DFT results

When a surface Ru atom (bonded to 9 Ru, and to 2 C of the adsorbate; level with the adsorbate-free surface's top heavy atom) beside reacted PhSH (split into C6H5S (on Ru) and H (on Ru)) on pristine Ru(0001) (coverage = 0.99/nm2) is calculated with r²SCAN+rVV10 (remark: other products may be lower), the shortest bond length Ru-Ru is 2.59 Å, the longest bond length Ru-Ru is 2.76 Å, the shortest bond length Ru-C (to the adsorbate) is 2.17 Å and the longest bond length Ru-C (to the adsorbate) is 2.55 Å.

We ran ωB97M-V//ωB97X-D3(BJ) on the gas-phase ion-pair formation e⁻ + MoCpH(CO)2 → MoH(CO)2⁺ + Cp⁻ + e⁻ (remark: not checked against measurements; a ground state's spin is unsure) and found that its thermochemical threshold energy at 0 K is 9.85 eV.

We ran r2SCAN on an O atom (neighbours Ga at 1.87 Å (which has 4 O), In at 2.07 Å (5 O), In at 2.13 Å (4 O); 3.26 Å from the defect) at an O vacancy (charge 0; the missing O was bonded to 2 In and 1 Ga; nearest metals In at 1.9 Å, In at 1.9 Å, Ga at 3.0 Å, In at 3.1 Å and Ga at 3.5 Å) in InGaZnO₄ in the amorphous phase (remark: not checked against measurements; a learned potential made the glass; with the core hole its sign may differ) and found that its initial-state O 1s binding-energy shift (relative to its element's mean in the defect-free film) is -0.28 eV and its initial-state O 1s binding-energy shift (relative to the same atom without the defect) is -0.97 eV.

We ran PBEsol ΔSCF on r²SCAN+rVV10 geometries on a surface Hf atom (bonded to 6 O, and to O of the adsorbate; 3.2 Å below the adsorbate-free surface's top heavy atom) beside intact adsorbed SiMe3(OMe) on a-HfO₂ (6.7 OH/nm²) (coverage = 0.84/nm2) (remark: its lab check passed, but had no case like this; one small patch, and a learned potential made the glass; its calibration, in a metal, may not carry over; less sure for a transition metal in a compound) and found that its core-level Hf 4f7/2 binding energy (from the vacuum level of the adsorbate-free surface, calibrated to one measured line) is 20.45 eV.

When the germanium–nitrogen complex (Ge_Si–N_Si) in Si (charge +1, C3v symmetry, local vibrational mode: the only one, 2-fold degenerate) is calculated with RPBE at r²SCAN's lattice (remark: may depend on the cell's size and k-points), the harmonic wavenumber is 520 cm-1.

We ran RPBE//rev-vdW-DF2 on the dissociation of adsorbed CH₂CC to adsorbed CH₂ and C2 on N-terminated ε-TaN(101̄1) and found that its activation barrier from the adsorbed reactant is 1.47 eV.

We ran scalar-relativistic MP2 on a single gas-phase pair of neutral V and Pb atoms (collision treated classically, repulsive wall only, lowest state found, as a function of relative translational energy) (remark: not checked against measurements; less sure, as one determinant describes the pair poorly) and found that its momentum-transfer cross section (at 100 eV) is 4.92 Å², its momentum-transfer cross section (at 300 eV) is 3.01 Å², its momentum-transfer cross section (at 1000 eV) is 1.64 Å² and its momentum-transfer cross section (at 3000 eV) is 0.882 Å².

When W3/Ta(110) (lowest-lying isomer found, unreacted with the support) is calculated with PBEsol (remark: the same calculation in r2SCAN+rVV10 missed its lab check), the binding energy per atom against isolated adatoms (positive if bound) is 0.51 eV, the energy to detach one atom as an isolated adatom is 0.96 eV, the energy per atom relative to the bulk metal is 1.40 eV and the binding energy per atom against free atoms (positive if bound) is 7.75 eV.

When the band of the antisymmetric C-H stretch of CH3 bonded to O (mixed with the symmetric C-H stretch of CH3 bonded to C; 2 modes per cell) at the reacting site after the step N-H* + Hf(MeCp)2Me(OMe) → N-Hf(MeCp)2(OMe)* + CH4 on (0001) surface of β-Si₃N₄ bearing 6.0 NH₂ and 6.0 NH per square nanometer (cell area 1.5 nm²) is calculated with PBEsol (remark: such values missed their lab check in r2SCAN+rVV10; the product may have lower forms), the harmonic wavenumber (intensity-weighted mean) is 2940 cm-1.

We ran RPBE on a Ta adatom on Cu(100) (without surface reaction) (remark: the same calculation in r2SCAN+rVV10 missed its lab check) and found that its binding energy against the free atom (positive if bound) is 3.81 eV.

When one N2 molecule in hydrogen-containing amorphous carbon (36 at.% H, cell formula C₉₆H₅₄) (bottleneck of a single cell, C17 ring, center 1.58 Å from nearest unperturbed host atom, min. contact N–H 2.01 Å) is calculated with r²SCAN on r²SCAN+rVV10 geometries (remark: not checked against measurements; the glass is a bond-switching model; for the intact gas, which may also react with the glass), the barrier to permeation (highest point of the easiest path through the glass, relative to the free gas) is 2.30 eV and the barrier to diffusion (highest point of the easiest path through the glass, relative to the lowest site) is 2.14 eV.

We ran RPBE on rescaled rev-vdW-DF2 geometries on substitutional Cl at a site 2.2 Å below the W(110) surface (remark: the same calculation in rev-vdW-DF2 missed its lab check on pure metals) and found that its substitution energy (Cl taken from gaseous HCl minus ½ H2, W returned to solid W) is 5.25 eV and its segregation energy (from the like site 4.4 Å deep, negative if this site is favored) is -0.24 eV.